DFT results

compound & case & theory & nearest Ni neighbor distance of the Cl solute [angstrom] & nearest Al neighbor distance of the Cl solute [angstrom] & Bader charge on the Cl solute atom [e] & Voronoi volume V$_{V}$ of solute Cl [Å^3] \\
\hline
substitutional Cl on the Al site at the Σ3 (111)[1$\bar{1}$0] symmetric tilt grain boundary of CsCl-type NiAl & most stable site, one solute atom per 0.57 nm² & r²SCAN & 2.33 & 2.81 & -0.69 & 14.0 \\